crystal & space group & method & E$_{coh}$ (RPA) [eV atom⁻¹] \\
\hline
Sn$_{3}$SbTe$_{2}$ & Immm & the RPA on formation and cohesion (on r²SCAN's orbitals) & 3.02 \\
NbZrCN & P4/nmm & the RPA on formation and cohesion (on r²SCAN's orbitals) & 7.44 \\